First-principles data

Q: What does r²SCAN give for Y2Fe2AlSb (space group Amm2)?
A: The net moment is 0.67 μB per atom.

Task: estimate the GGA-PBEsol result for SrCaMn2Bi4 (space group P4mm) (+2.4% [100] uniaxial strain) (remark: not the ground state).
Answer: net moment 0.98 μB per atom

Q: What does optB86b-vdW give for SnVS2Te2 (space group P-6m2)?
A: The net moment is 0.14 μB per atom.

Q: What does SCAN give for MnNbO4 (space group Cmmm) (remark: not the ground state)?
A: The net moment is 0.67 μB per atom.

Q: What does LDA give for Mn6AlSi (space group Pm-3) (remark: doubtful)?
A: The net moment is 0.26 μB per atom.

Task: estimate the GGA-PBE result for a sheet of CoCl2.
Answer: net moment 1.00 μB per atom

Task: estimate the GGA-PBEsol result for Mn6FePd (space group Pm-3) (remark: not the ground state).
Answer: net moment 0.60 μB per atom

Q: What does PBEsol+U give for MnAl (space group Pm-3m)?
A: The net moment is 0.92 μB per atom.